First-principles data

We ran HSE06 on a nitrogen-for-oxygen substitution in monoclinic HfO₂ in #14 (O site with Hf coordination number 4 and average bond distance 2.20 Å, supercell moment 1 μB for charge 0, 0 μB for charge -1, metastable atomic arrangement for charge 0) (remark: one charge is never the lowest (negative U); the host also self-traps holes; such energies were too low in their lab check) and found that its vertical emission energy if radiative (hole capture at charge -1) is 0.36 eV and its vertical photoionization energy (hole release from charge 0) is 2.75 eV. When substitutional sulfur in c-Si (μ_tot(q = +1) = 1 μB, μ_tot(q = 0) = 0 μB) is calculated with HISS (remark: such values missed their lab check), the vertical emission energy if radiative (electron capture at charge +1) is 0.20 eV, the vertical photoionization energy (electron release from charge 0) is 0.24 eV, the vertical emission energy if radiative (hole capture at charge 0) is 1.17 eV and the vertical photoionization energy (hole release from charge +1) is 1.21 eV.